Simulation summary

At the r2SCAN+rVV10 level, Ba2Ni2Si (space group R-3m, No. 166) (remark: the magnetic order is undecided) shows a maximum on-site magnetic moment of 0.08 μ_B, a spontaneous magnetization of 0.08 T and a modulus of the electron spin polarization P(E_F) of 13 %.
According to r2SCAN meta-GGA, Sr2IrO5 (space group Pnma, No. 62) has a maximum on-site magnetic moment of 1.03 μ_B, a spontaneous magnetization of 0.00 T and an energy of the lowest non-ferromagnetic order relative to the ferromagnetic state of -53 meV per magnetic atom.
At the r2SCAN+U level, LiCr2P5O16 (space group Pc) (remark: the magnetic order is undecided) shows a maximum on-site magnetic moment of 2.43 μ_B, a spontaneous magnetization of 0.00 T and an energy of the lowest non-ferromagnetic order relative to the ferromagnetic state of 0.0 meV per magnetic atom.
At the r2SCAN+rVV10 level, ScTiP (space group P4/nmm, No. 129) (remark: the magnetic order is undecided) shows a maximum on-site magnetic moment of 0.13 μ_B, a spontaneous magnetization of 0.10 T, a modulus of the electron spin polarization P(E_F) of 13 % and an energy of the lowest non-ferromagnetic order relative to the ferromagnetic state of 4 meV per magnetic atom.